DFT results

- reaction Ru(cod)* + O* → Ru* + cyclo[CH(O)CH2CH2CHCHCH2CH2CH]* on Ru(0001), cod: 1,5-cyclooctadiene: optB88-vdW//rev-vdW-DF2 (remark: the same calculation in rev-vdW-DF2 missed its lab check; the saddle is only one stage's, and another may be higher; the barrier may be too low, as DFT didn't follow the whole path; DFT didn't follow the whole path) reaction barrier referenced to the separately adsorbed reactants 2.56 eV
- elementary step cyclo[CCH(O)CHCHCHCH]* + O* -> cyclo[CCCH(O)CHCHCH]* + OH* on the Rh(211) surface: optB88-vdW//rev-vdW-DF2 (remark: the same calculation in rev-vdW-DF2 missed its lab check) reaction barrier referenced to the separately adsorbed reactants 1.14 eV
- surface reaction CHCHCHCHCC* + O* ⟶ CCHCHCHCC* + OH* on the Mo(111) slab: RPBE//rev-vdW-DF2 reaction barrier referenced to the separately adsorbed reactants 0.64 eV
- formation of C* and OH* from CH* and O* on the Ir(111) facet: r2SCAN+rVV10//rev-vdW-DF2 (remark: the same calculation in rev-vdW-DF2 missed its lab check) reaction barrier referenced to the separately adsorbed reactants 2.02 eV